DFT results

transition-state theory on HSE06-D3(BJ)//r²SCAN+rVV10 predicts that the etch step (*Si)3Si• + CH2F2(g) → (*Si)3SiF + CH2F(g) (the dangling bond taking F from CH2F2) on Si(111):H (1 H per top Si) (simulation cell of 1.15 nm²) (remark: this method missed its lab check on barriers; semilocal DFT tends to lower or remove radicals' barriers) has a log10 of the rate of crossing the barrier in s⁻¹ (from the gas at 1 Torr, per free site, 25 °C) of -14.8, a log10 of the rate of crossing the barrier in s⁻¹ (from the gas at 1 Torr, per free site, 250 °C) of -7.0, a log10 of the rate of crossing the barrier in s⁻¹ (from the gas at 1 Torr, per free site, 600 °C) of -2.6, a log10 of the rate constant of crossing the barrier in s⁻¹ (from the adsorbed state, 25 °C) of -7.3 and a log10 of the rate constant of crossing the barrier in s⁻¹ (from the adsorbed state, 250 °C) of 1.3.

HSE predicts that C on Si's site next to O on N's site in β-Si3N4 in P63/m (charge -2, spin 1/2, on the N site with 3 Si at a mean 1.74 Å, about C1 symmetry, nucleus: Si with 4 N at 1.72 to 1.77 Å, 3.04 Å from the atom with the most spin) (remark: the isotropic part lacks core polarization) has a principal ²⁹Si hyperfine value (smallest in size) of -15.0 MHz, a principal ²⁹Si hyperfine value (middle in size) of -15.4 MHz and a principal ²⁹Si hyperfine value (largest in size) of -23.1 MHz.

rev-vdW-DF2//r²SCAN+rVV10 gives tetrakis(dimethylamido)hafnium adsorbed on a full inhibitor layer of acetic acid (bound by AcOH + OH* → C2H3O2* + H2O; 3.8 per nm²), less one molecule per cell, on disordered RuO₂/Ru(0001) with 3.8 OH nm⁻², a stand-in for ruthenium's native oxide (A = 1.57 nm² per cell) (remark: not checked against measurements; a better pose may have been missed; its electronic state is in doubt; one patch of a glass that a learned potential made; the reference layer relaxed to a lower form) a molecular adsorption energy (negative if bound) of -0.89 eV.

PBEsol + Landauer transport gives the Σ13 (320)[001] symmetric tilt grain boundary in fluorite CoSi2 (remark: the same calculation in r2SCAN missed its lab check on pure metals' clean boundaries; a lower structure may exist; may depend on the cell's size; its magnetic state is unsure) a specific resistance of one spin channel alone (spin up) of 4.14 fΩ m² and a specific resistance of one spin channel alone (spin down) of 4.14 fΩ m².

GGA-PBEsol gives interstitial O in a stack of orthorhombic Hf0.5Zr0.5O2 between W(001) electrodes with 6.0 more O per nm² (within the electrode, d = 3.0 Å from interface 1, 7.5×10¹³ cm^-2) (remark: one site in one model; includes a wider rearrangement of the stack; not checked against measurements) a formation energy at the electrode's Fermi level (against O2 molecules) of -0.34 eV.

HSE06 ΔSCF on r²SCAN+rVV10 geometries predicts that an N atom (bonded to H and 2 B; one of 3 alike) of gaseous borazine (isolated molecule) has a core-level N 1s binding energy (from the vacuum level, calibrated to one measured line) of 404.54 eV and a core-level N 1s binding-energy shift (relative to N bonded to 3 H in gaseous NH3) of -0.98 eV.

ωB97M-V//ωB97X-D3(BJ) predicts that the entrance-channel complex for gas-phase formation of Nb(SiH₂Cl)Cl₄ from NbCl₅ and SiH₂ by insertion (calculated as a singlet) (remark: not checked against measurements) has an enthalpy at 298 K relative to the separated reactants of -112.0 kJ/mol.

PBE0-D3(BJ)/SMD//B3LYP-D4 gives the cleavage of the Si–N bond of the silicon nitride cluster model Si(NHSiH₃)₂F-NHSiH₃ by NH₃ in aqueous solution (explicit solvation by 3 further H2O, 1 mol dm⁻³ etchant, by an associative mechanism) (remark: this method missed its lab check) a Gibbs energy of the reactant complex relative to the separated reactants (25 °C) of 26.1 kJ/mol, a Gibbs energy of the first transition state relative to the separated reactants (Si-O forms and H transfer, 25 °C) of 64.5 kJ/mol, a Gibbs energy of the first intermediate relative to the separated reactants (adduct, 25 °C) of 26.9 kJ/mol, a Gibbs energy of the second transition state relative to the separated reactants (H transfer, 25 °C) of 40.2 kJ/mol, a Gibbs energy of the second intermediate relative to the separated reactants (adduct, 25 °C) of 19.8 kJ/mol and a Gibbs energy of the third transition state relative to the separated reactants (Si-N forms, 25 °C) of 83.9 kJ/mol.